Computed values

| Formula | Symmetry | Method | Remark | Result |
|---|---|---|---|---|
| Au<sub>6</sub>BaSi | No. 166 | r2SCAN meta-GGA | - | shortest Au–Si bond length 2.46 angstrom; shortest Ba–Au bond length 3.58 angstrom |
| ordered Zr<sub>2</sub>Ga<sub>0.5</sub>Al<sub>0.5</sub> | No. 124 | r2SCAN meta-GGA | - | R(450 nm) 51 %; R(550 nm) 51 %; R(633 nm) 49 %; R(650 nm) 49 % |
| Mo<sub>3</sub>V<sub>3</sub>Si<sub>2</sub> | No. 25 | r2SCAN meta-GGA | - | R(450 nm) 59 %; R(550 nm) 60 %; R(633 nm) 62 %; R(650 nm) 61 % |
| orthorhombic perovskite RhEuO<sub>3</sub> | - | r2SCAN meta-GGA | - | shortest Rh–O bond length 2.03 angstrom; shortest Eu–O bond length 2.30 angstrom |
| ZnGeSe<sub>2</sub> | No. 156 | r²SCAN+rVV10 | - | Zn 3d electron count per atom (filled states) 10; VBM-referenced center of mass of the occupied Zn 3d partial DOS -7.05 eV; Ge 4s electron count per atom (filled states) 1.9; VBM-referenced center of mass of the occupied Ge 4s partial DOS -6.90 eV; Ge 4p electron count per atom (filled states) 1.9; Se 4p electron count per atom (filled states) 4.8 |
| Pd2TeO6 | P42/mnm | r2SCAN meta-GGA | - | average QTAIM atomic volume of Pd 11.8 Å3; average QTAIM atomic volume of Te 10.1 Å3; average QTAIM atomic volume of O 11.6 Å3 |
| TmSmS<sub>3</sub> | No. 62 | HSE06 hybrid DFT | 4f levels left out | theoretical energy band gap 1.5 eV |
| ZrTbSb | No. 139 | r²SCAN+rVV10 | metallic, and in good metals electrons carry most of the heat | bulk modulus divided by modulus of rigidity 1.91; longitudinal wave velocity 4.25 km/s; v<sub>t</sub> 2.36 km/s; average sound velocity 2.63 km/s; Debye temperature θ<sub>D</sub> 267 K; lower limit of lattice thermal conductivity 0.58 W/m-K |
| Ti2NbPd | P4/mmm | r2SCAN meta-GGA | - | main component V<sub>zz</sub> of the EFG tensor at Ti 1.65 ×10²¹ V/m²; Ti quadrupolar asymmetry parameter η<sub>Q</sub> 0.00; magnitude of e²qQ/h at the Ti site 9.85 MHz; maximum titanium nuclear quadrupole resonance (NQR) frequency 2.11 MHz; main component V<sub>zz</sub> of the EFG tensor at Nb -7.40 ×10²¹ V/m²; Nb quadrupolar asymmetry parameter η<sub>Q</sub> 0.00 |
| Hf6PdC4 | Cmcm | r2SCAN meta-GGA | - | g(E<sub>F</sub>) 0.27 per eV per atom |
| TiNiRhCu | Pmmm | r2SCAN meta-GGA | - | atomic volume 13 Å^3/atom |
| CaZnAl3 | I-4m2 | r2SCAN meta-GGA | - | Bader partial charge averaged over Ca sites 1.36 e; Bader partial charge averaged over Zn sites -0.81 e |
| BaZn2GaSi | I4mm | r2SCAN meta-GGA | - | imaginary part of the interband dielectric function at 3 eV 20; imaginary part of the interband dielectric function at 5 eV 6.1 |
| Ga<sub>3</sub>Au<sub>5</sub>Ba<sub>2</sub> | No. 72 | r2SCAN meta-GGA | - | Bader partial charge averaged over Ba sites 1.36 e; Bader partial charge averaged over Au sites -0.79 e; Bader partial charge averaged over Ga sites 0.42 e |
| Sn<sub>2</sub>Au<sub>2</sub>Ag | No. 71 | r2SCAN meta-GGA | - | Bader partial charge averaged over Ag sites 0.03 e; Bader partial charge averaged over Au sites -0.72 e; Bader partial charge averaged over Sn sites 0.70 e |
| Na<sub>2</sub>HP<sub>3</sub>O<sub>9</sub> | No. 2 | r2SCAN meta-GGA | - | formation energy -2.2 eV atom⁻¹ |
| V<sub>2</sub>TiSrO<sub>8</sub> | No. 15 | r2SCAN meta-GGA | - | m<sub>e</sub>* along b 0.79 m0; m<sub>e</sub>* at 2° from c 1.2 m0; effective electron mass at 2° to the a* axis 8.5 m0 |
| VNbSrO<sub>6</sub> | No. 143 | HSE06 hybrid DFT | - | theoretical minimum direct band gap 4.41 eV; theoretical band gap with SOC 4.39 eV |
| Ag<sub>2</sub>RhCa<sub>8</sub> | No. 12 | r2SCAN meta-GGA | - | atomic volume 31 Å^3/atom |
| TaMnPd6 | P4/mmm | r2SCAN meta-GGA | - | theoretical energy band gap 0.0 eV |
| AgCuIn2Te4 | No. 121 | r²SCAN+rVV10 | - | electron DOS mass m<sub>de</sub> 0.046 m0; effective conduction band density of states (300 K) 2.5e+17 per cm³; spacing of the two lowest CBs 1.52 eV; effective mass of a hole (m*<sub>h</sub>) 0.48 m0; hole density-of-states effective mass 1.1 m0; effective density of states in the valence band at 300 K 2.8e+19 per cm³ |
| Nb<sub>2</sub>Ti<sub>2</sub>Y<sub>4</sub>O<sub>15</sub> | No. 44 | r2SCAN meta-GGA | - | O 2p electron count per atom (filled states) 4.9; VBM-referenced center of mass of the occupied O 2p partial DOS -2.24 eV |
| Pt6CuSn | Fm-3m | r2SCAN meta-GGA | - | Sn 5p electron count per atom (filled states) 2.5; barycentre of the filled part of the Sn 5p band referenced to the Fermi energy -5.47 eV |
| Na5GaGe2 | P21/m | r2SCAN meta-GGA | - | Bader partial charge averaged over Na sites 0.78 e; Bader partial charge averaged over Ga sites -0.55 e; Bader partial charge averaged over Ge sites -1.67 e |
| Pd<sub>6</sub>ZrMg | No. 123 | r2SCAN meta-GGA | - | main component V<sub>zz</sub> of the EFG tensor at Mg 0.10 ×10²¹ V/m²; Mg quadrupolar asymmetry parameter η<sub>Q</sub> 0.00; magnitude of e²qQ/h at the Mg site 0.479 MHz; maximum magnesium nuclear quadrupole resonance (NQR) frequency 0.144 MHz; main component V<sub>zz</sub> of the EFG tensor at Zr -0.61 ×10²¹ V/m²; Zr quadrupolar asymmetry parameter η<sub>Q</sub> 0.00 |
| Zn<sub>6</sub>AgMg<sub>2</sub> | No. 12 | r2SCAN meta-GGA | - | elastic modulus c<sub>11</sub> 114 GPa; elastic modulus c<sub>12</sub> 42.3 GPa; elastic modulus c<sub>13</sub> 67.7 GPa; elastic modulus c<sub>22</sub> 158 GPa; elastic modulus c<sub>23</sub> 53.9 GPa; elastic modulus c<sub>33</sub> 97.2 GPa |
| MnMgCs<sub>2</sub>F<sub>6</sub> | No. 160 | HSE06 hybrid DFT | - | highest Mn on-site moment magnitude within atom-centered spheres 4.31 μ_B |
| Ag2Te | P212121 | r2SCAN meta-GGA | - | Fermi-level density of states g(E<sub>F</sub>) in the presence of SOC 0.009 per eV per atom |
| Sr2AlO3F | P4/nmm | r2SCAN meta-GGA | - | Bader partial charge averaged over Sr sites 1.60 e; Bader partial charge averaged over Al sites 2.57 e; Bader partial charge averaged over O sites -1.63 e; Bader partial charge averaged over F sites -0.88 e |
| Pd<sub>9</sub>Ti<sub>2</sub>Sb | No. 123 | r2SCAN meta-GGA | - | imaginary part of the interband dielectric function at 0.5 eV 33; imaginary part of the interband dielectric function at 0.75 eV 54; imaginary part of the interband dielectric function at 1 eV 47; imaginary part of the interband dielectric function at 1.25 eV 44; imaginary part of the interband dielectric function at 1.5 eV 40; imaginary part of the interband dielectric function at 2 eV 43 |
| Nb2Ru3Pd3 | Pmmm | r2SCAN meta-GGA | - | elastic modulus c<sub>44</sub> 170 GPa; elastic modulus c<sub>55</sub> 169 GPa; elastic modulus c<sub>66</sub> 162 GPa |
| MgIrCuGa | F-43m | r2SCAN meta-GGA | - | Ga 4p electron count per atom (filled states) 2.8; barycentre of the filled part of the Ga 4p band referenced to the Fermi energy -4.20 eV |